Calculations on Cs3SeO4F [P-43m] (on the lattice of Cs3TeO4F) with HLE16 yield a computed band-gap energy of 5.15 eV.
With DFT (PBEsol), we obtain for tetragonal Cu4PtAl5 [P4/mmm] a density of states within about 0.2 eV of the Fermi energy of 0.260 states/eV per atom.
Calculations on tetragonal CaMgS2 [P4/mmm] with r2SCAN meta-GGA yield a mean atomic volume of 20.6 A^3/atom.
Calculations on monoclinic KHfO3 [C2/m] with rev-vdW-DF2 yield a mean atomic volume of 14.1 A^3/atom.
With DFT (PBEsol), we obtain for monoclinic BaSr3Mg2P4 [Cm] (remark: without LO-TO splitting) an ω_max(Γ) of 320 cm^-1.
With r2SCAN meta-GGA, we obtain for tetragonal Ti4Cu [I4/m] a mean atomic volume of 16.0 A^3/atom.
Calculations on trigonal ZrHf2S2Se4 [P3m1] with PET-OMat-S+D3(BJ) (machine-learned potential) yield a mean atomic volume of 23.4 A^3/atom.
Calculations on tetragonal TaRhAuMn [I-4m2] with DFT (PBEsol) yield a formation energy from the elements of -0.23 eV/atom.
Calculations on orthorhombic Cd2AlPO2 [Cmc21] with r2SCAN meta-GGA yield a mean atomic volume of 16.9 A^3/atom.
With r²SCAN+SOC, we obtain for trigonal KIrS2 [P-3m1] a mean atomic volume of 20.4 A^3/atom.
With r2SCAN meta-GGA, we obtain for Al2Y [I4/mmm] (on the lattice of Mg2Y) a density of states within about 0.2 eV of the Fermi energy of 0.865 states/eV per atom, an average band velocity magnitude at EF of 5.417 10⁵ m/s, a free-carrier plasma energy averaged over all directions of 6.041 eV, an unscreened plasma energy in the basal plane of 6.686 eV, an intraband plasma frequency ωp (E ∥ c) of 4.481 eV and an orientationally averaged ρλ figure of merit of 10.59 10⁻¹⁶ Ω m².
With HSE06 hybrid DFT, we obtain for Ta4GeSn3 [P-43m] a softest optical mode frequency at q = 0 (negative if unstable) of -48.67 cm^-1.